{"compound": "o-hafnia", "space_group": "#29", "system": "Y–Ta defect pair (Y_Hf–Ta_Hf), charge +1, spin 1/2, about C1 symmetry, nucleus: Hf with 7 O at 2.05 to 2.21 Å, 2.15 Å from the atom with the most spin", "method": "DD-PBE0 on HSE06 geometries", "remark": "the electron may be partly the host's own", "atomic spin population (Voronoi partitioning) [electrons]": -0.017}